Q: What does PBEsol ΔSCF on r2SCAN geometries give for the Al–H complex (Al_La–H_i) in A-type La2O3 (charge -1, atom: Al with 4 O at 1.78 to 1.82 Å, part of the defect) (remark: such values missed their lab check, which had only other elements)?
A: The core-level Al 2p binding-energy shift (relative to Al on La's site at charge 0) is -0.10 eV.

Task: estimate the r2SCAN ΔSCF on HSE06 geometries result for an Al atom (bonded to 5 O at 1.81 to 2.05 Å; 1.8 Å from the defect's centre; 1.7 Å into the amorphous Al2O3 from the interface) at an O vacancy (charge +1; spin moment 1 μB; 0.1 Å into the amorphous Al2O3 from the interface) in a stack of amorphous Al2O3 capped with amorphous ZrO2 (remark: atoms' shifts narrowly missed their lab check; one small model of the interface; the mean of any spin-split line; atoms move off their sites; the defect has rebonded away from its first site; the frozen core made Al's shifts 12% off in test molecules).
Answer: core-level Al 2p binding-energy shift (relative to the mean line inside the amorphous Al2O3 without the defect) 0.47 eV

Task: estimate the PBEsol ΔSCF on HSE06 geometries result for an Al atom (bonded to 4 N at 1.85 to 1.95 Å; 4.3 Å from the defect's centre; 1.3 Å into the Al0.25Ga0.75N from the interface at the N face (000-1) of Al0.25Ga0.75N) at interstitial H (charge +1; 5.1 Å into the Al0.25Ga0.75N from the interface at the N face (000-1) of Al0.25Ga0.75N) in a stack of Si3N4 on the polar faces of Al0.25Ga0.75N (remark: atoms' shifts narrowly missed their lab check; one small model of the interface; the frozen core made Al's shifts 12% off in test molecules).
Answer: core-level Al 2p binding-energy shift (relative to the same atom without the defect) 0.81 eV, initial-state part of the Al 2p shift (relative to the same atom without the defect) 0.81 eV and final-state (screening) part of the Al 2p shift (relative to the same atom without the defect) 0.00 eV

Task: estimate the HSE06 ΔSCF result for an Al atom (bonded to 5 O at 1.76 to 1.90 Å; 4.6 Å from the defect's centre; 3.3 Å into the amorphous Al2O3 from the other interface) at an O vacancy with added H (charge +3; 3.7 Å into the amorphous Al2O3 from the interface) in a stack of amorphous InGaZn4O7 capped with amorphous Al2O3 (remark: atoms' shifts narrowly missed their lab check; one small model of the interface; includes a wider rearrangement of the stack; atoms move off their sites; the passivant doesn't stay bonded at the defect; a lower structure may be missing; the frozen core made Al's shifts 12% off in test molecules).
Answer: core-level Al 2p binding-energy shift (relative to the same atom without the defect) 0.77 eV